1. In2O3 in Pbca: DFT (PBE) (remark: doubtful) harmonic mean of the directional hole effective masses 3.182 m_e
2. orthorhombic Tl6SiGeF14 in #65, external pressure of 1.5 GPa: DFT (PBEsol) calculated direct gap Eg,dir 3.389 eV
3. monoclinic NbV2RuO8 in #8, +0.75% axial strain in the [001] direction: DFT (PBEsol) volume 12.0 A^3/atom
4. trigonal EuSiN2 in #156: HSEsol total magnetic moment per atom 1.75 Bohr magnetons per atom
5. trigonal SnSi5C6 in #156: GFN1-xTB (tight binding) volume 11.6 A^3/atom
6. trigonal In3PAs2 in #156: PET-MAD-S 1.6+D3(BJ) (machine-learned potential) G_Hill 25.52 GPa, Hill-averaged Young's modulus 67.15 GPa, C11 101.0 GPa, C12 43.52 GPa, C13 37.16 GPa, C33 109.4 GPa
7. cubic perovskite AlYO3: DFT-LDA average electron effective mass 0.42 m_e
8. orthorhombic W2SO9 in #65: SevenNet-0 (machine-learned potential) volume 13.7 A^3/atom